DFT results

## Mn2NaF7 (space group C2/c)
r²SCAN+U results
heat of formation: -2.8 eV atom⁻¹

## AgAlSi2S6 (space group P-4n2)
DFT-PBE results
heat of formation: -0.7 eV atom⁻¹

## Au3La3Sb4 (space group I-43d), compare: mixture
DFT (LDA) results
DFT-LDA atomic volume: 24.97 Å³/atom
formation energy in the local density approximation: -1.001 eV atom⁻¹

## SrLaCoO4 (space group P4/nmm)
r²SCAN+U results
density: 5.82 g/cm^3
energy above the convex hull of competing phases: 41 meV/atom

## PtLaSb (space group P6_3/mmc)
DFT-r2SCAN results
negative of the reaction energy for N2 uptake: 0.64 eV per molecule
relative mass taken up as N2 in the first step: 3.1 %

## RbNaBeF4 (space group P3)
DFT-r2SCAN results
magnetic moment per atom: 0.0 μB/atom

## HBO2 (space group P2_12_12_1)
DFT-r2SCAN results
clamped-ion permittivity ε_∞ computed with the r2SCAN functional: 2.69

## Tl2CO3·H2O (space group Cm)
DFT-r2SCAN results
density: 6.10 g/cm^3
atomization energy per atom: 4.20 eV atom⁻¹

## TiBAsO6 (space group C2)
DFT-HSE06 results
magnetic moment per atom: 0.0 μB/atom

## PbBa3S (space group R-3)
DFT-PBE results
magnetic moment per atom: 0.0 μB/atom

## chalcopyrite SnMgAs2
r²SCAN+rVV10 results
density: 4.44 g/cm^3
atomization energy per atom: 3.25 eV atom⁻¹

## β-Sr2GeN2
r²SCAN+rVV10 results
shear modulus G: 40 GPa
Young modulus: 100 GPa

## Be2CsH5 (space group C2)
DFT-r2SCAN results
heat of formation: -0.2 eV atom⁻¹

## Co4GdB4 (space group P4_2/nmc)
DFT-PBE results
atomic volume: 10 Å³/atom

## NiNa2Se2 (space group C2/m)
DFT-r2SCAN results
heat of formation: -0.9 eV atom⁻¹

## LaPaAl2 (space group Amm2)
DFT-r2SCAN results
remark: the magnetic order is undecided
magnetic moment per atom: 0.0 μB/atom